DFT results

| formula | system | theory | remark | interstitial segregation energy from bulk TaN at the lowest-energy segregation site (negative if exothermic) [eV] |
|---|---|---|---|---|
| O_i at the (11-21) twin boundary in WC-type TaN | Γ = 1/0.66 atoms/nm² | r2SCAN meta-GGA | not checked against measurements | -1.24 |